First-principles data

With r2SCAN+rVV10, we obtain for K₃In₄Bi₄ (C2/m) an incompressibility of 24 GPa.